First-principles data

At the r2SCAN+rVV10 with HSE06 band edges level, tetragonal PbTiO₃(100) deposited on cubic CsPbBr₃(110) (remark: this method missed its lab check) shows a ΔE_c (PbTiO₃ relative to CsPbBr₃) of 0.79 eV.
According to r2SCAN+rVV10 with HSE06 band edges, orthorhombic Sr₃GeO(010) deposited on tetragonal CaO₂(001) has a ΔE_c (Sr₃GeO relative to CaO₂) of -0.12 eV.
According to r2SCAN+rVV10 with HSE06 band edges, orthorhombic Bi₂SiO₅(110) deposited on tetragonal MgGeAs₂(110) (remark: this method missed its lab check) has a ΔE_c (Bi₂SiO₅ relative to MgGeAs₂) of -0.56 eV.
According to r2SCAN+rVV10 with HSE06 band edges, orthorhombic BaZnOS(010) deposited on rhombohedral KBiS₂(101̄4) (remark: this method missed its lab check) has a ΔE_c (BaZnOS relative to KBiS₂) of 1.28 eV.
According to r2SCAN+rVV10 with HSE06 band edges, P21/c Bi2O3(010) on P42/mnm SnO2(101) (remark: this method missed its lab check) has a ΔE_c (Bi₂O₃ relative to SnO₂) of 1.79 eV.
According to r2SCAN+rVV10 with HSE06 band edges, I41/a CaMoO4(112) on Fm-3m PbSe(111) (remark: this method missed its lab check) has a ΔE_c (CaMoO₄ relative to PbSe) of 0.07 eV.
At the r2SCAN+rVV10 with HSE06 band edges level, SiC(110) [F4̄3m] deposited on rhombohedral BiI₃(011̄2) (remark: this method missed its lab check) shows a ΔE_c (SiC relative to BiI₃) of -0.02 eV.
At the r2SCAN+rVV10 with HSE06 band edges level, I4/mmm Bi2O2Te(103) on F-43m InP(110) shows a ΔE_c (Bi₂O₂Te relative to InP) of -0.89 eV.
At the r2SCAN+rVV10 with HSE06 band edges level, cubic PbSe(111) deposited on rhombohedral YOF(0001) (remark: this method missed its lab check) shows a ΔE_c (PbSe relative to YOF) of -2.95 eV.
At the r2SCAN+rVV10 with HSE06 band edges level, cubic AlAs(111)A deposited on rhombohedral Sb₂TeSe₂(0001) (remark: this method missed its lab check) shows a ΔE_c (AlAs relative to Sb₂TeSe₂) of 0.60 eV.
According to r2SCAN+rVV10 with HSE06 band edges, F-43m SiGe(110) on Pcca BiGaO3(001) (remark: this method missed its lab check) has a ΔE_c (SiGe relative to BiGaO₃) of 0.22 eV.
At the r2SCAN+rVV10 with HSE06 band edges level, tetragonal HfSiO₄(110) deposited on tetragonal PbClF(001) (remark: this method missed its lab check) shows a ΔE_c (HfSiO₄ relative to PbClF) of 1.65 eV.
At the r2SCAN+rVV10 with HSE06 band edges level, I4mm BaSrTi2O6(100) [perovskite (110)] on Cmc21 Bi2SiO5(110) (remark: this method missed its lab check) shows a ΔE_c (BaSrTi₂O₆ relative to Bi₂SiO₅) of -0.95 eV.
At the r2SCAN+rVV10 with HSE06 band edges level, orthorhombic BiVO₄(001) deposited on tetragonal PtS(110) (remark: this method missed its lab check) shows a ΔE_c (BiVO₄ relative to PtS) of -0.05 eV.
According to r2SCAN+rVV10 with HSE06 band edges, tetragonal Pb₂ZrTiO₆(100) [perovskite (110)] deposited on orthorhombic InBr(110) (remark: this method missed its lab check) has a ΔE_c (Pb₂ZrTiO₆ relative to InBr) of -0.57 eV.
At the r2SCAN+rVV10 with HSE06 band edges level, P63/m Si3N4(10-10) on Pnma Bi2S3(100) (remark: this method missed its lab check) shows a ΔE_c (Si₃N₄ relative to Bi₂S₃) of 4.02 eV.